compound & case & theory & remark & net Rh GPC at 300 °C [atoms/nm²] & net Rh GPC at 400 °C [atoms/nm²] \\
\hline
Rh growth on the Rh(111) surface by thermal ALD with Rh(EtCp)(cod)/O$_2$ cycles & doses: 10 Pa for 2 s then 100 Pa for 10 s, with 5 s purges, cod: 1,5-cyclooctadiene & a mean-field microkinetic model on r2SCAN+rVV10//rev-vdW-DF2 (worse than guessing on published processes) & this model missed its lab check; depends on steps whose barriers are unknown; the model has no sink for the precursor's carbon, so any that stays limits growth; the slab's lower magnetic state isn't used; self-limited growth & 1.4 & 1.4 \\